First-principles data

Task: estimate the HSE06 result for GeSb2Te4 in R3m (remark: without spin-orbit coupling).
Answer: calculated band gap 0.40 eV